DFT results

compound & space group & method & remark & bulk modulus B$_0$ [GPa] \\
\hline
RuIrGeSi & P2$_1$ & PET-OMat-S (machine-learned potential) & - & 146 \\
In$_2$CO & P$\bar{6}$m2 & MACE-MPA-0 (machine-learned potential) & - & 96 \\
rock-salt YN & Fm-3m & DFT (PBE) & - & 158 \\
TaNbCN & P63mc & PET-OMat-S (machine-learned potential) & - & 290 \\
Cd$_4$Zn$_3$S$_7$ & Imm2 & Stillinger-Weber (force field) & - & 70 \\
HfSi$_5$N$_8$ & I$\bar{4}$ & PET-OMat-S (machine-learned potential) & doubtful: the cell is unstable against strain in DFT & 220 \\
GeC$_3$O$_8$ & C2 & MACE-MPA-0+D3(BJ) (machine-learned potential) & - & 83 \\
LiRhIn$_2$ & Fm$\bar{3}$m & PET-MAD-S 1.6 (machine-learned potential) & - & 96 \\